{"formula": "gas-phase ion-pair formation e⁻ + AlH2(NEt2) → AlH2⁻ + NEt2⁺ (rearranged) + e⁻", "xc": "PBE0-D3(BJ)//ωB97X-D3(BJ)", "remark": "not checked against measurements", "thermochemical threshold at 0 K [eV]": 7.95}
{"formula": "4H-SiC", "sg": "P63mc", "case": "Be on C's site, on the quasi-cubic site of C, net spin 1 μB at charge +3 and 0 μB at charge +2", "xc": "HSE06 hybrid DFT", "remark": "it has rearranged away from the named sites; from an extrapolated curve; such barriers missed their lab check, and real ones can be far lower", "classical electron capture barrier at charge +3 from the configuration coordinate diagram [eV]": 1.13}
{"formula": "clean Co(0001) single-crystal surface", "case": "ordered monolayer of the thiol C11H24S (R-SH → RS* + ½ H2, R = undecyl)", "xc": "r²SCAN+rVV10 on rev-vdW-DF2 geometries", "remark": "this kind of calculation missed its lab check", "most stable coverage by energy per molecule (among 3.81, 4.76 and 5.44) [molecules/nm²]": 5.44}
{"formula": "Al", "sg": "Fm-3m", "case": "cleavage through a sheet of interstitial H in the (111) plane, 7.26 H per nm² or 1 per 2 primitive cells of the plane, neutral cell, cut between atomic planes 2.30 Å apart", "xc": "RPBE on rescaled r²SCAN geometries", "remark": "not checked against measurements", "change in unrelaxed cleavage energy per H atom with respect to the pristine crystal [eV]": -0.48, "peak cohesive stress in unrelaxed cleavage, approximated by the stress at r2SCAN's peak-stress opening [GPa]": 7.37, "relative change in peak traction compared with the pure crystal, estimated at the r2SCAN peak opening [%]": -31.9}
{"formula": "(111)-oriented platinum with a clean surface", "case": "etch step NF3(g) → F (on 1 Pt) + NF2 (on 1 Pt) (NF3 breaking its N-F bond), surface area of 1.07 nm² per cell", "xc": "r²SCAN+rVV10", "remark": "its electronic state is in doubt", "fluorine-nitrogen distance in the transition-state geometry, for the bond that breaks [Å]": 1.67, "lower limit of the imaginary vibrational frequency at the transition state [cm-1]": 280}
{"formula": "β-Si3N4(0001) with 6.0 NH2 and 6.0 NH per nm²", "case": "etch step (*N)2(*NH)GeF + HF(g) → (*N)2GeF2···*NH2 (HF adding across the Ge-N back bond (to *NH); Ge in place of the reacting Si atom), 1.50 nm² cell", "xc": "RPBE//r²SCAN+rVV10", "remark": "not checked against measurements", "adsorption energy of the pre-reaction complex (negative if exothermic) [eV]": -0.49, "ΔE_rxn from isolated reactants to product [eV]": 0.45}
{"formula": "cubic rocksalt (B1) AlN with zinc and tantalum substituting 8.33% and 4.17% of the cations, respectively", "case": "zero stress, one Al₄₂Zn₄Ta₂N₄₈ special quasirandom structure (SQS)", "xc": "HSE06 on r²SCAN+rVV10 geometries", "remark": "this method missed its lab check", "computed band gap E_g (counting any defect levels) [eV]": 2.74}
{"formula": "substitutional Cl on the O site in amorphous In-Ga-O (In:Ga = 1:5)", "case": "on a threefold O site with Ga (1.85, 1.86 Å) and In (2.18 Å) neighbors in the defect-free host, Fermi energy at the conduction band edge, with respect to ½Cl₂ and ½O₂", "xc": "DD-PBE0", "remark": "a learned potential made the glass; not checked against measurements; one site in one model", "formation energy in charge state +1 [eV]": 2.83}
{"formula": "low quartz (O₂Si)", "case": "silver interstitial (Agᵢ), ground-state structure at each charge state q", "xc": "HSE06 hybrid DFT", "remark": "energies and stresses disagree on it; not checked against measurements", "∂(ε(+2/+1) − E_VBM)/∂P [meV/GPa]": 77, "pressure coefficient of the depth of the (+2/+1) charge transition level below the conduction band edge [meV/GPa]": 28}
{"formula": "dissociative electron capture by gaseous CH₂BrI to give CH₂I⁻ and atomic bromine", "xc": "ωB97M-V//ωB97X-D3(BJ)", "remark": "not checked against measurements", "thermochemical threshold at 0 K [eV]": 1.57}
{"formula": "(100)-oriented silver with a clean surface", "case": "removal of one surface atom as Ag(g), surface area of 1.33 nm² per cell", "xc": "RPBE//r²SCAN+rVV10", "remark": "not checked against measurements; an upper bound", "removal energy at the easiest site found, with any ligands taken from the surface [eV]": 2.36}
{"formula": "gas-phase reaction Co(EtCp)2 → Co(EtCp) + EtCp", "xc": "r²SCAN-D4//PBE0-D3(BJ)", "remark": "not checked against measurements; a ground state's spin is unsure", "Δ_rH(298 K) [kJ/mol]": 389.2}
{"formula": "anatase O₂Ti", "case": "copper substitutional on titanium (CuTi), charge +2, spin 5/2, about Cs symmetry, nucleus: Ti with 6 O at 1.83 to 2.32 Å, 3.33 Å from the atom with the most spin", "xc": "DD-PBE0 on HSE06 geometries", "remark": "not checked against measurements; a lower, rearranged state exists", "⁴⁷Ti quadrupolar coupling constant [MHz]": 40.2}
{"formula": "Rh(211) slab with a CN adsorbate layer", "case": "in-plane cell area 1.07 nm²", "xc": "r²SCAN+rVV10//rev-vdW-DF2", "remark": "the slab's lower magnetic state isn't used", "mean energy of formation per adspecies at a surface density of 0.9 nm⁻², relative to CH₄(g), NH₃(g) and H₂(g) [eV]": 1.29, "mean energy of formation per adspecies at a surface density of 2.8 nm⁻², relative to CH₄(g), NH₃(g) and H₂(g) [eV]": 1.33, "mean energy of formation per adspecies at a surface density of 3.7 nm⁻², relative to CH₄(g), NH₃(g) and H₂(g) [eV]": 1.57, "mean energy of formation per adspecies at a surface density of 5.6 nm⁻², relative to CH₄(g), NH₃(g) and H₂(g) [eV]": 1.93, "mean energy of formation per adspecies at a surface density of 7.5 nm⁻², relative to CH₄(g), NH₃(g) and H₂(g) [eV]": 2.18, "mean energy of formation per adspecies at a surface density of 8.4 nm⁻², relative to CH₄(g), NH₃(g) and H₂(g) [eV]": 2.31}
{"formula": "gaseous SnH2(OH2)", "case": "name: aquadihydridotin", "xc": "ωB97X-D3(BJ)", "zero-point energy correction [eV]": 0.977, "lowest harmonic wavenumber ν̃_min [cm-1]": 31, "max. harmonic vib. freq. [cm-1]": 3910}
{"formula": "amorphous In-Zn oxide (In:Zn = 1:1)", "case": "O atom (neighbours Zn at 1.91 Å (which has 4 O), Zn at 1.93 Å (3 O), In at 2.19 Å (5 O), In at 2.41 Å (6 O); 3.43 Å from the defect) at an O vacancy (charge +2; the missing O was bonded to 2 In and 1 Zn; nearest metals In at 2.0 Å, In at 2.1 Å, Zn at 2.8 Å, Zn at 3.3 Å and Zn at 3.5 Å), 1 eV broadening, energy scale calibrated to ZnO's measured peak", "xc": "r²SCAN with a full core hole", "remark": "such values missed their lab check; a learned potential made the glass", "leading-edge position of the O K-edge XAS at σ_abs = 0.25 Mb [eV]": 531.65, "center of mass of the O K-edge XAS spectrum between 528 and 548 eV [eV]": 538.35, "X-ray absorption peak energy E_p (O K edge, 1st of 3 peaks) [eV]": 533.8, "E_peak (O K-edge XAS, 2nd of 3 peaks) [eV]": 539.3, "energy position of peak 3 of 3 in the O K-edge absorption spectrum [eV]": 544.0}